Simulation summary

Crystal & Space group & Theory & Shear modulus (Hill average) [GPa] & Young's modulus (Hill average) [GPa] & Poisson's ratio (Hill average) & Longitudinal speed of sound in a polycrystal [km/s] & Transverse speed of sound in a polycrystal [km/s] & Elastic Debye temperature [K] \\
\hline
As$_3$CuGe$_2$ & Cc & PBEsol & 35.94 & 92.39 & 0.285 & 4.666 & 2.557 & 303.7 \\